1. Ca4NiO6 (space group R-3c), (01-12) surface, ending in half a plane of Ca over O, from the bulk band edges: hybrid DFT (HSE06) ionization energy 3.51 eV
2. triclinic F$_{6}$RuSr(1$\bar{1}$0) slab (space group P$\bar{1}$), top layer F, then F and F: DFT (r2SCAN) calculated gap at face 0.22 eV
3. alpha-Cr$_{2}$Ti(111) slab, top layer half a plane of Cr, then Ti: DFT (r2SCAN) surface energy 3.41 J/m2
4. spinel magnesium scandium selenide, H$_\text{i}$ center, in the growth that favours it most: r2SCAN with HSE06 band edges formation energy with Fermi level at valence band top (charge +1) 0.61 eV, formation energy with Fermi level at valence band top (charge -1) 3.65 eV
5. olivine-type magnesium thioaluminate, Li$_\text{Mg}$ center: r2SCAN with HSE06 band edges unpaired electrons (charge +1) 0.00, unpaired electrons (charge 0) 1, unpaired electrons (charge -1) 0.00
6. β-tricalcium dinitride, O$_\text{N}$ center: DD-RSH-CAM (remark: further charges may be stable) transition level above valence band (+1/0) 2.00 eV, transition level below conduction band (+1/0) 0.02 eV
7. orthorhombic HgP$_{14}$Pb (space group Pnma), C$_\text{P}$ center, site 4c at 0.09 0.25 0.39, in the growth that favours it most: r2SCAN with HSE06 band edges (remark: further charges may be stable) formation energy with Fermi level at valence band top (charge 0) 2.07 eV, formation energy with Fermi level at valence band top (charge -1) 2.73 eV
8. rhombohedral C$_{2}$MgMnO$_{6}$(01$\bar{1}$2) slab (space group R$\bar{3}$), top layer half a plane of O, then half a plane of C$_{2}$O$_{2}$, half a plane of O and MgMn: r2SCAN+U outer atoms move out from slab middle (O) -1.74 Å
9. orthorhombic CaO$_{4}$Y$_{2}$(001) slab (space group Pnma), top layer O, then O and Ca, from the bulk band edges: DFT (r2SCAN) ionization energy 6.08 eV
10. triclinic La$_{2}$O$_{9}$W$_{2}$(010) slab (space group P$\bar{1}$), top layer 2 O, then La: DFT (r2SCAN) surface energy 1.03 J/m2
11. rock-salt sodium iodide, Vac$_\text{I}^{0}$ center, charge state 0, unpaired electrons: 1: RPA+ on r2SCAN's orbitals (remark: this method missed its lab check) formation energy (against half a free I2 molecule) 4.17 eV
12. tetragonal yttrium oxytelluride (Y$_{2}$O$_{2}$Te) (space group I4/mmm), Vac$_\text{Te}$ center: r2SCAN with HSE06 band edges (remark: further charges may be stable; Its formation energy is below zero at every Fermi level, so either the crystal takes up this defect in bulk, or a competing phase that would limit it isn't listed) transition level above valence band (+2/+1) 1.46 eV, transition level below conduction band (+2/+1) 0.19 eV, transition level above valence band (+1/0) 1.60 eV, transition level below conduction band (+1/0) 0.05 eV